We ran DFT-r2SCAN on AlBeLiO3 [P6_3mc] and found that its total magnetic moment per atom is 0.00 Bohr magnetons per atom.